First-principles data

When atomic I adsorbed on Si-terminated CoSi2(111) precovered with 3.4 (EtCp) per nm² (A = 1.49 nm²) is calculated with r2SCAN+rVV10//rev-vdW-DF2 (remark: the same calculation in rev-vdW-DF2 missed its lab check on clean surfaces; the layer has a lower arrangement that the search missed), the adsorption energy E_ads (negative = bound) is -2.35 eV.
When SiH3Cl adsorbed on the mixed nickel/silicon-terminated (111) face of NiSi already covered with 6.9 chlorine atoms per square nanometer (A = 1.16 nm²) is calculated with rev-vdW-DF2 (remark: this method missed its lab check on clean surfaces), the adsorption energy E_ads (negative = bound) is -0.33 eV and the change in adsorbate binding energy from the clean surface (positive = weakened, negative = strengthened) is 0.02 eV.
When N2H4 on the (211) surface of rhodium precovered with 2.8 CH2CHCH2 species per nm² (A = 1.07 nm²) is calculated with r2SCAN+rVV10//rev-vdW-DF2 (remark: the same calculation in rev-vdW-DF2 missed its lab check on clean surfaces; the slab's lower magnetic state isn't used), the adsorption energy E_ads (negative = bound) is -1.52 eV and the change in adsorbate binding energy from the clean surface (positive = weakened, negative = strengthened) is 0.45 eV.
When CHF3 on unpassivated MgO(100) (coverage 0.71 × 10¹⁴ cm⁻², molecular state) is calculated with ωB97M-V//r2SCAN+rVV10 (remark: not checked against measurements), the adsorption energy (negative if bound) is -0.35 eV.
When HBr on unpassivated TiC(100) (coverage 0.82 × 10¹⁴ cm⁻², molecular state) is calculated with rev-vdW-DF2 (remark: the same calculation in r2SCAN+rVV10 missed its lab check; at best metastable, as a reacted form is lower in r2SCAN+rVV10), the adsorption energy (negative if bound) is -0.29 eV.
We ran rev-vdW-DF2 on CH3CH2I on the (0001) surface of ruthenium precovered with 2.9 PF3 species per nm² (A = 1.02 nm²) (remark: this method missed its lab check on clean surfaces) and found that its adsorption energy E_ads (negative = bound) is -1.56 eV and its change in adsorbate binding energy from the clean surface (positive = weakened, negative = strengthened) is -0.13 eV.
We ran RPBE//rev-vdW-DF2 on Al(CH3)3 adsorbed on Al-terminated Al3Ta(110) precovered with 8.6 Cl per nm² (1.4 nm² cell) (remark: the same calculation in rev-vdW-DF2 missed its lab check on clean surfaces; the surface itself rearranges; the layer rearranges into a lower form than its reference; the layer has a lower arrangement that the search missed; may include a further rebuilding of the surface) and found that its adsorption energy E_ads (negative = bound) is 0.19 eV.
When Cu(hfac)(cod) adsorbed on Al/Cu-terminated θ-CuAl2(101) (cod: 1,5-cyclooctadiene, hfac: hexafluoroacetylacetonate) is calculated with r2SCAN+rVV10//rev-vdW-DF2 (remark: the same calculation in rev-vdW-DF2 missed its lab check), the adsorption energy E_ads (negative = bound) is -2.84 eV and the formation energy w.r.t. Cu(s) + CH4(g) + H2O(g) + HF(g) + H2(g) is 16.88 eV.
When N2H4 on the (321) surface of molybdenum precovered with 7.2 chlorine atoms per nm² (A = 1.11 nm²) is calculated with optB88-vdW//rev-vdW-DF2 (remark: the same calculation in rev-vdW-DF2 missed its lab check on clean surfaces), the adsorption energy E_ads (negative = bound) is -1.81 eV and the change in adsorbate binding energy from the clean surface (positive = weakened, negative = strengthened) is 0.04 eV.
We ran rev-vdW-DF2 on SiH2Cl2 on TiN(111) capped by 1 ML F in the N lattice sites of the next layer (coverage 1.08 × 10¹⁴ cm⁻², molecular state) (remark: not checked against measurements; an idealized termination) and found that its adsorption energy (negative if bound) is -0.27 eV.
When SiH2I2 adsorbed on θ-TaN(0001), with a full layer of NH in the places of the next N (coverage 1.12 per nm², intact) is calculated with vdW-DF2 (remark: not checked against measurements; an idealized termination; at best metastable, as a reacted form is lower in r2SCAN+rVV10), the adsorption energy (negative if bound) is -0.46 eV.
We ran r2SCAN+rVV10 on RuO4 on unpassivated, bare Pt(111) (coverage 0.94 × 10¹⁴ cm⁻², molecular state) (remark: this method missed its lab check) and found that its adsorption energy (negative if bound) is -2.34 eV.
When IrCp(CO)2 adsorbed on Ir(211) precovered with 7.7 CO per nm² (A = 1.82 nm²) is calculated with r2SCAN+rVV10//rev-vdW-DF2 (remark: the same calculation in rev-vdW-DF2 missed its lab check on clean surfaces; an adsorbate's ring lies on the surface, and has nearly left its metal; an adsorbed state may be short-lived), the adsorption energy E_ads (negative = bound) is -3.61 eV.
We ran HSE06-D3//r2SCAN+rVV10 on acetic acid adsorbed on hydroxylated α-Al2O3(1-102), with 4.1 terminal OH and 4.1 bridging OH per nm² (coverage 0.82 × 10¹⁴ cm⁻², molecular state) (remark: not checked against measurements; a bond of the surface opens) and found that its adsorption energy (negative if bound) is -1.91 eV.
When ZnEt2 adsorbed on bare rutile GeO2(110) (coverage 0.93 × 10¹⁴ cm⁻², molecular state) is calculated with r2SCAN+rVV10 (remark: not checked against measurements; depends on the slab's thickness; at best metastable, as a reacted form is lower in r2SCAN+rVV10), the adsorption energy (negative if bound) is -1.20 eV.
When SiH2Cl2 adsorbed on hydroxylated monoclinic ZrO2(001), with 7.5 bridging OH per nm² (coverage 0.93 per nm², intact) is calculated with rev-vdW-DF2//r2SCAN+rVV10 (remark: not checked against measurements; partly dissociated, with a bond stretched by over 18%), the adsorption energy (negative if bound) is -1.61 eV.
We ran ωB97M-V//r2SCAN+rVV10 on PH3 on Ge(100)(2×1) with a single SH and a single H on each dimer, the SH groups aligned on one side of the row (coverage 0.78 × 10¹⁴ cm⁻², molecular state) (remark: not checked against measurements) and found that its adsorption energy (negative if bound) is -0.28 eV.
We ran r2SCAN+rVV10//rev-vdW-DF2 on TiCl4 adsorbed on Al-terminated Al3Ti(110) precovered with 5.7 C2H5 per nm² (1.4 nm² cell) (remark: the same calculation in rev-vdW-DF2 missed its lab check on clean surfaces) and found that its adsorption energy E_ads (negative = bound) is -0.38 eV.
We ran HSE06-D3//r2SCAN+rVV10 on dicobalt hexacarbonyl tert-butylacetylene adsorbed on a free monolayer of WS2 (coverage 0.72 × 10¹⁴ cm⁻², molecular state) (remark: not checked against measurements) and found that its adsorption energy (negative if bound) is -1.18 eV.
When SiH2(NMe2)2 adsorbed on Si(111), with one H on each top Si atom (coverage 0.87 × 10¹⁴ cm⁻², molecular state) is calculated with rev-vdW-DF2//r2SCAN+rVV10 (remark: not checked against measurements), the adsorption energy (negative if bound) is -0.40 eV.
When EtOH adsorbed on α-quartz SiO2(0001) with 9.7 F per nm² (coverage 0.70 per nm², intact) is calculated with r2SCAN+rVV10 (remark: not checked against measurements), the adsorption energy (negative if bound) is -0.52 eV.
When Al(N(CH3)2)2(Me-amd) adsorbed on Al-terminated NiAl(100) (Me-amd: N,N'-dimethylacetamidinate) is calculated with r2SCAN+rVV10//rev-vdW-DF2 (remark: the same calculation in rev-vdW-DF2 missed its lab check), the adsorption energy E_ads (negative = bound) is -4.37 eV and the formation energy relative to Al(s), CH4(g), NH3(g) and H2(g) is 3.39 eV.
We ran optB88-vdW//rev-vdW-DF2 on CH3 adsorbed on Si-terminated MnP-type RhSi(011) (axes b < a < c) precovered with 4.4 PF3 per nm² (A = 1.58 nm²) (remark: the same calculation in rev-vdW-DF2 missed its lab check on clean surfaces) and found that its adsorption energy E_ads (negative = bound) is -2.41 eV and its change in adsorbate binding energy from the clean surface (positive = weakened, negative = strengthened) is 0.21 eV.
When BCl3 adsorbed on bare RuO2(110) (coverage 0.85 per nm², intact) is calculated with r2SCAN+rVV10 (remark: this method missed its lab check; the slab's magnetism is unchecked; the slab's magnetism is probably much exaggerated; at best metastable, as a reacted form is lower in r2SCAN+rVV10), the adsorption energy (negative if bound) is -1.71 eV.
When MeOH adsorbed on GaN(10-10), with one F on each top Ga and one H on each top N (coverage 1.01 × 10¹⁴ cm⁻², molecular state) is calculated with r2SCAN+rVV10 (remark: not checked against measurements), the adsorption energy (negative if bound) is -0.84 eV.
When H2O2 on a fluorinated bixbyite Y2O3(111) slab with 3.1 F in bridging sites per nm² (coverage 0.52 × 10¹⁴ cm⁻², molecular state) is calculated with r2SCAN+rVV10 in VASP (remark: not checked against measurements; at best metastable, as a reacted form is lower in r2SCAN+rVV10), the adsorption energy (negative if bound) is -1.37 eV.
We ran r2SCAN+rVV10 on TEGa/Ni(111), bare surface (coverage 1.20 × 10¹⁴ cm⁻², molecular state) (remark: this method missed its lab check; at best metastable, as a reacted form is lower in r2SCAN+rVV10) and found that its adsorption energy (negative if bound) is -1.74 eV.
We ran ωB97M-V//r2SCAN+rVV10 on N2 adsorbed on bare wurtzite ZnO(10-10) (coverage 0.75 per nm², intact) and found that its adsorption energy (negative if bound) is -0.28 eV.
When CH4 adsorbed on GaAs(100)-(2×2), ending in As dimers with one H each (coverage 0.78 × 10¹⁴ cm⁻², molecular state) is calculated with HSE06-D3//r2SCAN+rVV10 (remark: not checked against measurements), the adsorption energy (negative if bound) is -0.21 eV.
We ran optB88-vdW//rev-vdW-DF2 on atomic I adsorbed on Si-terminated tetragonal MoSi2(112) precovered with 6.5 Br per nm² (1.24 nm² cell) (remark: the same calculation in rev-vdW-DF2 missed its lab check on clean surfaces; the surface itself rearranges; the layer has a lower arrangement that the search missed) and found that its adsorption energy E_ads (negative = bound) is -2.31 eV and its change in adsorbate binding energy from the clean surface (positive = weakened, negative = strengthened) is 0.42 eV.
We ran rev-vdW-DF2 on EtSH adsorbed on bare tetragonal W2N(001), of the β-Mo2N type (coverage 0.68 × 10¹⁴ cm⁻², molecular state) (remark: the same calculation in r2SCAN+rVV10 missed its lab check; the surface is metastable, as it has a lower form; at best metastable, as a reacted form is lower in r2SCAN+rVV10) and found that its adsorption energy (negative if bound) is -1.49 eV.
When adsorbed MoBr4 on the Si-terminated (110) surface of Mo3Si at a preadsorbed Si coverage of 8.9 atoms nm⁻² (A = 1.35 nm²) is calculated with r2SCAN+rVV10//rev-vdW-DF2 (remark: the same calculation in rev-vdW-DF2 missed its lab check on clean surfaces; an adsorbed state may be short-lived), the adsorption energy E_ads (negative = bound) is -2.61 eV.